Calculated properties

Task: estimate the PBE+D3 result for anti-Ruddlesden–Popper Ca4As2O (+1% axial strain in the [001] direction).
Answer: reciprocal of the direction-averaged inverse hole effective mass 0.336 m_0

Task: estimate the optB86b-vdW result for RbOH [Cmcm] (+3% shear strain between [010] and [001]).
Answer: reciprocal of the direction-averaged inverse hole effective mass 1.925 m_0

Task: estimate the PBEsol result for LaAs3O8 [Cm] (remark: doubtful).
Answer: reciprocal of the direction-averaged inverse hole effective mass 3.487 m_0

Q: What does PBE+U give for ordered Sn0.5Si0.5O2 [F-43m] (remark: doubtful)?
A: The reciprocal of the direction-averaged inverse hole effective mass is 2.499 m_0.

Task: estimate the optB88-vdW result for Cs2Pb2Cl3Br3 [P-4m2] ((001) biaxial strain, ε = -1%).
Answer: reciprocal of the direction-averaged inverse hole effective mass 0.149 m_0

Q: What does PBE give for PbCdS2 [R3m] (pressure: 4 GPa)?
A: The reciprocal of the direction-averaged inverse hole effective mass is 0.794 m_0.

Q: What does LDA+U give for ZnSnO2 [P4mm]?
A: The reciprocal of the direction-averaged inverse hole effective mass is 1.232 m_0.

Q: What does PBEsol give for ordered Ge1.5Si1.5N4 [Pm] ((010) biaxial strain, ε = -1%)?
A: The reciprocal of the direction-averaged inverse hole effective mass is 1.148 m_0 and the mean in-plane stress (negative in compression) is -4.994 GPa.